{"formula": "aqueous-phase Si–N bond breaking by HCl in silicon nitride modeled by the SiF3-N(SiH3)2 cluster", "case": "explicit solvation by 3 extra waters, 1 molar etchant in preassociated form, associative channel", "xc": "ωB97M-V/SMD//B3LYP-D4", "remark": "this method missed its lab check; the change with temperature is unreliable; ωB97M-V's Si-N barriers are far below those from measured etch rates", "Gibbs energy barrier at 80 °C (largest rise from the reactants or any minimum reached first) [kJ/mol]": 64.6, "log10 of the Eyring rate per bond in s⁻¹ (80 °C, 1 mol/L of preassociated etchant)": 3.3}
{"formula": "amorphous InGaZnO4 generated with a cooling rate of 270 K/ps", "case": "Ga atom (bonded to 4 O at 1.82 to 1.89 Å) (the highest in coupling of 3 such), defect-free quenched configuration #6", "xc": "r2SCAN meta-GGA", "remark": "such values missed their lab check; a learned potential made the glass", "quadrupole coupling C_Q of ⁷¹Ga [MHz]": 31.4, "field-gradient asymmetry η": 0.29}
{"formula": "dissociation of adsorbed COOH into adsorbed CO and OH on the Al-terminated Al3Ta(110) surface", "xc": "harmonic transition-state theory on optB88-vdW//rev-vdW-DF2", "remark": "the same calculation in rev-vdW-DF2 missed its lab check on barriers", "log10 of the forward rate constant in s⁻¹ (200 °C)": 6.4, "log10 of the forward rate constant in s⁻¹ (300 °C)": 7.5, "log10 of the forward rate constant in s⁻¹ (400 °C)": 8.3, "log10 of the backward rate constant in s⁻¹ (300 °C, per site at unit coverages)": -1.0}
{"formula": "reaction Al(acac)Cl* → AlCl* + acac* on Al-terminated θ-CuAl2(001)", "case": "acac: acetylacetonate", "xc": "rev-vdW-DF2", "remark": "this method missed its lab check; the surface itself rearranges; DFT didn't follow the whole path", "activation barrier from the adsorbed reactant [eV]": 0.74}
{"formula": "C2H5 adsorbed on Al/Rh-terminated RhAl(110)", "case": "in-plane cell area 1.01 nm²", "xc": "rev-vdW-DF2", "remark": "not checked against measurements", "mean formation energy per adsorbate (7.9 per nm², against CH4(g) and H2(g)) [eV]": 1.71, "mean formation energy per adsorbate (8.9 per nm², against CH4(g) and H2(g)) [eV]": 1.95}
{"formula": "a-In–Ga–Zn–O with cation ratio In:Ga:Zn = 2:2:1", "case": "O atom (bonded to 3 In and 1 Ga at 1.86 to 2.41 Å), defect-free quenched configuration #8", "xc": "r2SCAN with semicore states", "remark": "such values missed their lab check; a learned potential made the glass", "quadrupole coupling C_Q of ¹⁷O [MHz]": -2.95}
{"formula": "beta-Si3N4", "sg": "P63/m", "case": "Sb on Si's site, net spin 1 μB at charge 0 and 0 μB at charge -1, in a metastable form at charge 0", "xc": "r2SCAN meta-GGA", "remark": "it has rearranged away from the named sites; one charge is never the lowest (negative U); this method missed its lab check", "transition level above valence band (0/-1) [eV]": 1.16, "transition level below conduction band (0/-1) [eV]": 3.83}
{"formula": "2×1-reconstructed Si0.5Ge0.5(100) surface, one H per dimer atom", "case": "etch step (*Ge)SiH3 + H(g) → *Ge• + SiH4(g) (H• breaking the last Si-Ge back bond, from the Si side; once the site has reacted with 2 H2), one Si at the site coordinated before the step to H at 1.48, 1.48 and 1.49 Å and Ge at 2.39 Å, 1.22 nm² simulation cell", "xc": "HSE06-D3(BJ)//r2SCAN+rVV10", "remark": "not checked against measurements; one random arrangement of the alloy", "reaction energy (from the separated reactants to the separated products) [eV]": -1.31}
{"formula": "reaction Mo((CH3)3CN)2(N(CH3)2)2* → Mo((CH3)3CN)2(N(CH3)2)* + N(CH3)2* on Mo(110) precovered with 3.4 C2H5 per nm²", "case": "in-plane cell area 1.75 nm²", "xc": "r2SCAN+rVV10//rev-vdW-DF2", "remark": "the same calculation in rev-vdW-DF2 missed its lab check on clean surfaces' barriers; the barrier may be too high, as the path starts above the reactants' lowest state", "energy of the transition state relative to the gas-phase reactant [eV]": -2.26, "energy of the transition state less that on the clean surface, both relative to the gas [eV]": 2.28}
{"formula": "the reaction CH3NC(CH3)(O)NCH3* → Me-amd* + O* on Rh(111)", "case": "Me-amd: N,N'-dimethylacetamidinate", "xc": "RPBE//rev-vdW-DF2", "remark": "not checked against measurements", "reaction energy (each species adsorbed separately) [eV]": -1.31}
{"formula": "Li/InSe monolayer with one upper-face Se monovacancy (one Li atom, no substrate)", "xc": "rev-vdW-DF2 on r2SCAN+rVV10 geometries", "remark": "the same calculation in r2SCAN+rVV10 missed its lab check", "binding energy (at its deepest site, against the free atom, positive if bound) [eV]": 2.33, "energy relative to the free atom (at the transition state for passing through) [eV]": -1.15, "energy relative to an adatom on the pristine sheet (at its deepest site) [eV]": -0.54, "energy relative to an adatom on the pristine sheet (at the transition state for passing through) [eV]": 0.64}
{"formula": "a-SiO2 (4.1 OH/nm²)", "case": "O atom (in a molecule with no bond to the surface; bonded to C; accepting 2 H bonds from O) of intact adsorbed MeCHO, areal coverage of 0.69 per square nanometer", "xc": "PBEsol ΔSCF on r2SCAN+rVV10 geometries", "remark": "its lab check passed, but had no case like this; one small patch, and a learned potential made the glass; the surface is metastable, as it has a lower form; at best metastable, as a reacted form is lower; less sure, as electrons probably drifted into a level that the hole pulls down", "core-level O 1s binding energy (from the vacuum level of the adsorbate-free surface, calibrated to one measured line) [eV]": 539.09, "core-level O 1s binding-energy shift (relative to the substrate's own line) [eV]": 0.93}
{"formula": "clean alpha-Al2O3 (0001)", "case": "ordered monolayer of the thiol C10H5F17S (R-SH → RS* + H*, R = 1H,1H,2H,2H-perfluorodecyl, H* on a surface anion)", "xc": "BEEF-vdW on rev-vdW-DF2 geometries", "remark": "this kind of calculation missed its lab check; at one density or more, a surface atom has sunk, which raises the work function, and another form may be as low", "packing density with the lowest energy per molecule (out of 2.04, 2.56 and 3.41) [molecules/nm²]": 2.04}
{"formula": "bare (111) face of copper", "case": "bis(hexafluoroacetylacetonato)copper adsorbed, in-plane cell area 1.48 nm², pressure of the gas 10 Pa", "xc": "transition-state theory on rev-vdW-DF2//r2SCAN+rVV10", "remark": "this method missed its lab check on desorption; a lower, reacted state exists; the adsorbed molecule has a nearly broken bond", "log10 of the equilibrium fractional coverage by the intact molecule, ignoring reactions (250 °C)": -0.3}
{"formula": "Ge1 Si3", "sg": "No. 115", "case": "P_i defect, alloy with ordered site occupancies", "xc": "r2SCAN with HSE06 band edges", "remark": "a lower state may be missing; a charge may not be stable; such peaks were too low in GaN; this method missed its lab check on levels", "emission peak if radiative (electron capture at charge +1) [eV]": 0.35}
{"formula": "gas-phase ion-pair formation e⁻ + Mg(OH)(OMe) → Mg(OH)⁺ + OCH3⁻ + e⁻", "xc": "r2SCAN-D4//ωB97X-D3(BJ)", "remark": "not checked against measurements", "thermochemical threshold energy at 0 K [eV]": 9.86}